First-principles data

calcium bismuthide (space group P-3m1) | r²SCAN+rVV10 | nearest neighbours (Ca–Bi) 3.13 Å
C18H18S4 (space group P21/c) | r²SCAN+rVV10 | nearest neighbours (C–H) 1.08 Å | nearest neighbours (C–C) 1.38 Å | nearest neighbours (C–S) 1.66 Å